Computed values

formula  space group  functional  E_form [eV/atom]
Ge2Si  Pm, No. 6  PW91  0.03